DFT results

Within DD-PBE0 on HSE06 geometries, Ta on Al's site in wurtzite AlN (P63mc) (charge -1, spin 3/2, about Cs symmetry, nucleus: Al with 4 N at 1.86 to 1.95 Å, 2.93 Å from the atom with the most spin, mean of 2 alike) (remark: sensitive to the k-mesh) is found to have a quadrupole coupling constant CQ(²⁷Al) of -4.85 MHz and a ∫(ρ↑ − ρ↓) dV over the atom's Voronoi cell of 0.140 electrons.
Within DFT-HSE06, Rh on Al's site in alpha-Al2O3 (R-3c) (charge -2, spin 1, about C3 symmetry, nucleus: Al with 6 O at 1.81 to 2.08 Å, 2.75 Å from the atom with the most spin, mean of 3 alike) is found to have a quadrupole coupling constant CQ(²⁷Al) of -3.16 MHz, a quadrupole asymmetry parameter of 0.38, a ∫(ρ↑ − ρ↓) dV over the atom's Voronoi cell of -0.002 electrons, an integrated s spin density inside the atomic PAW sphere of -0.001 electrons and a site-projected net spin of p character (PAW sphere) of -0.001 electrons.
A complex of an Al-on-Hf substitution and a Ti-on-Hf substitution in HfZrO₄ (No. 7) (polar orthorhombic phase, Hf and Zr in alternate (001) planes, charge -2, spin 1/2, about C1 symmetry, nucleus: Al with 6 O at 1.89 to 2.10 Å, part of the defect, 3.61 Å from the atom with the most spin) was studied in r2SCAN on HSE06 geometries, where its quadrupole coupling constant CQ(²⁷Al) equals -6.11 MHz and its ∫(ρ↑ − ρ↓) dV over the atom's Voronoi cell equals 0.000 electrons.
Within DD-PBE0 on HSE06 geometries, a complex of an Ag-on-Zn substitution and an Al-on-Zn substitution in B4 ZnO (charge +1, spin 1/2, about C1 symmetry, nucleus: Al with 4 O at 1.75 to 1.79 Å, part of the defect, 3.46 Å from the atom with the most spin) is found to have a quadrupole coupling constant CQ(²⁷Al) of -3.14 MHz and a ∫(ρ↑ − ρ↓) dV over the atom's Voronoi cell of 0.000 electrons.